Computed values

Task: estimate the PBEsol on HSE06 geometries result for a pair made of a substitutional Si impurity at the Hf site and a substitutional Si impurity at the Hf site in hafnium oxide (Pca21, No. 29) (charge -1, spin 1/2, about C1 symmetry, nucleus: Hf with 7 O at 2.05 to 2.68 Å, 3.24 Å from the atom with the most spin) (remark: this charge is never the stable one; the electron may be partly the host's own; the isotropic part lacks core polarization).
Answer: ¹⁷⁷Hf isotropic hyperfine parameter a_iso 15.4 MHz and ¹⁷⁷Hf anisotropic hyperfine parameter b (A∥ = a + 2b) 0.94 MHz